Simulation summary

crystal & space group & functional & calculated density [g cm⁻³] & average distance from each atom to its closest neighbor [Å] & cell length a [Å] & average distance from the Bi site to its 9 nearest neighbors [Å] \\
\hline
Au$_{2}$Cu$_{2}$BiSb & I4mm & DFT-PBEsol & 12.48 & 2.704 & 4.176 & 2.950 \\